Simulation summary

HSE06 on r²SCAN geometries predicts that an O atom (bonded to 1 In and 2 Ga; 2.97 Å from the defect) at an O vacancy holding two H (charge 0; as two H on metals; the missing O was bonded to 2 Ga and 1 Zn; nearest metals Ga at 1.9 Å, Zn at 2.1 Å, Ga at 2.2 Å, In at 3.4 Å and Ga at 3.7 Å) in low-density a-InGaZnO4 (ρ = 5.24 g/cm³) (remark: such values missed their lab check; a learned potential made the glass) has a quadrupole coupling C_Q of ¹⁷O of 3.20 MHz.